Task: estimate the DD-PBE0 on HSE06 geometries result for B on Ga's site next to interstitial N in wurtzite GaN (P63mc) (charge 0, spin 1/2, about Cs symmetry, nucleus: Ga with 4 N at 1.91 to 2.01 Å, 2.41 Å from the atom with the most spin, mean of 2 alike) (remark: the isotropic part lacks core polarization).
Answer: isotropic hyperfine parameter a(⁶⁹Ga) 69.6 MHz and axial hyperfine coupling constant b of ⁶⁹Ga (with A∥ = a + 2b) 8.27 MHz